{"compound": "Sn2Ge2SSe3", "space_group": "Pm, #6", "method": "GLLB-SC", "electron band mass [mₑ]": 0.32}
{"compound": "L12 Pd3Pt", "method": "PET-OMAD-S (machine-learned potential)", "arithmetic mean of the Voigt and Reuss shear moduli [GPa]": 50.90, "polycrystalline Young's modulus (Hill) [GPa]": 141.8, "alloy formation energy referenced to the Fm-3m phases of platinum and palladium [meV per atom]": -30.04, "isotropic Poisson ratio (VRH)": 0.393, "polycrystalline longitudinal elastic wave velocity v_l [km/s]": 4.441, "transverse acoustic velocity v_T in polycrystalline form [km/s]": 1.866}
{"compound": "Co3Si2", "space_group": "P-6m2, #187", "method": "PBEsol", "length of lattice vector a [Å]": 3.751, "cell parameter along the c axis [Å]": 4.712, "density ρ [g/cm3]": 6.738, "avg. NN distance r_NN [Å]": 2.250, "minimum distance between any two atoms [Å]": 2.166}
{"compound": "Sr3GaN3", "space_group": "P63/m", "method": "PBE", "elastic modulus C44 [GPa]": 37.03, "isotropic Poisson ratio (VRH)": 0.243, "polycrystalline longitudinal elastic wave velocity v_l [km/s]": 4.926, "transverse acoustic velocity v_T in polycrystalline form [km/s]": 2.869, "Debye temperature (elastic) [K]": 352.0}
{"compound": "Na3YIn2S6", "space_group": "C2/m, #12", "method": "PET-OMAD-S (machine-learned potential)", "arithmetic mean of the Voigt and Reuss shear moduli [GPa]": 28.76, "polycrystalline Young's modulus (Hill) [GPa]": 71.86, "Γ-point frequency of the computational cell's topmost phonon branch [cm-1]": 282.7, "alloy formation enthalpy from the R-3m parent compounds NaInS2 and NaYS2 [meV per atom]": 20.04, "isotropic Poisson ratio (VRH)": 0.249, "polycrystalline longitudinal elastic wave velocity v_l [km/s]": 4.777}
{"compound": "2H-tin disulfide", "method": "LDA", "volume [Å^3/atom]": 21.6}
{"compound": "Laves phase RbBi2", "method": "revTPSS", "remark": "doubtful", "density of states N(E) averaged over approximately E_F ± 0.4 eV [states/eV per atom]": 0.559}
{"compound": "ruthenium aluminide (RuAl)", "system": "(110) surface slab, approximately 11 Å thick, with Si on the outermost Al sites", "method": "r2SCAN+SOC", "density of states N(E) averaged over approximately E_F ± 0.2 eV [states/eV per atom]": 0.700}
{"compound": "indium monotelluride (InTe)", "system": "(110) surface slab, approximately 11 Å thick, with Pb on the outermost In sites", "method": "PBE", "avg. NN distance r_NN [Å]": 3.076, "thickness excluding van der Waals radii [Å]": 8.960, "first-neighbor distance from a substitutional site to the film's host atoms [Å]": 3.110}
{"compound": "ScNbS2Se2", "space_group": "P3m1, #156", "method": "PBE+D3(BJ)", "density of states N(E) averaged over approximately E_F ± 0.4 eV [states/eV per atom]": 0.690}
{"compound": "ZrTi3S7O", "space_group": "Cm, #8", "method": "PBEsol", "remark": "doubtful: the cell and its end members may not have kept one structure", "alloy formation enthalpy from the Cm parent compounds ZrTi3O8 and ZrTi3S8 [meV per atom]": 37.09}
{"compound": "LiGd3Ag4", "space_group": "Im-3m", "method": "WC", "remark": "doubtful", "density of states N(E) averaged over approximately E_F ± 0.4 eV [states/eV per atom]": 1.463}
{"compound": "Ga2PAs", "space_group": "Pm, #6", "system": "S replacing As (SAs) (site 1 of 3), on 1 of 6 sublattice sites", "method": "LDA", "remark": "doubtful: it includes the strain energy of another functional's geometry", "substitutional energy [eV]": 0.10}
{"compound": "TiIrSi2(100) surface", "space_group": "P21/m, #11", "system": "thickness t = 9.2 Å", "method": "PBE", "remark": "doubtful: it includes the strain energy of another functional's geometry", "surface energy γ [J/m2]": 0.99}
{"compound": "WMo5(100) surface", "space_group": "C2/m, #12", "system": "thickness t = 7.7 Å", "method": "PBEsol", "surface energy γ [J/m2]": 3.39}
{"compound": "AuAg3", "space_group": "P63/mmc, #194", "method": "WC", "density of states N(E) averaged over approximately E_F ± 0.2 eV [states/eV per atom]": 0.291}
{"compound": "rock salt lithium fluoride(001) surface", "system": "thickness t = 13.7 Å", "method": "PBE+D3(BJ)", "electron affinity χ [eV]": 0.60, "experiment": "LiF (Fm-3m): electron affinity 1 eV (nanostructure, 15 nm nanocrystalline film on Si(001), not epitaxial, (e)"}
{"compound": "Hf2TiVO8", "space_group": "P-1, #2", "method": "PBEsol", "remark": "doubtful", "E_form [eV per atom]": -3.08}
{"compound": "AlB5N6", "space_group": "Cm, #8", "method": "LDA", "remark": "doubtful: it includes the strain energy of another functional's geometry", "E_form [eV per atom]": -1.30}
{"compound": "CuH2AsO4", "space_group": "Pna21, #33", "system": "neutral O vacancy defect (VO) (site 1 of 4), pure-element reservoirs, 32-atom supercell", "method": "PBE+D3(BJ)", "remark": "doubtful: it includes the strain energy of another functional's geometry", "E_f [eV]": 1.14}
{"compound": "GaAl2AsSb2", "space_group": "P3m1, #156", "system": "Sn replacing Sb (SnSb) (next to 1 Al and 3 Ga), on 1 of 8 sublattice sites", "method": "PBE", "length of lattice vector a [Å]": 4.270, "cell parameter along the c axis [Å]": 10.58, "avg. dopant–NN distance (4 neighbors) [Å]": 2.648, "relative change in volume per atom [%]": -0.004}
{"compound": "CaCuF4", "space_group": "I4/mcm, #140", "system": "neutral H interstitial (H_i), 24-atom simulation cell", "method": "PBE", "maximum host-atom displacement [Å]": 1.029}
{"compound": "Sb4S3Se3", "space_group": "Pmc21, #26", "system": "nanosheet, number of layers: 2", "method": "revPBE+D3", "remark": "doubtful", "valence band maximum below the vacuum level [eV]": 4.81}
{"compound": "SnGe(0001) surface", "space_group": "R-3m, #166", "system": "hydrogen-terminated film, 21.5 Å thick", "method": "LDA", "γ (relative to bulk and molecular H2) [J/m2]": 0.304}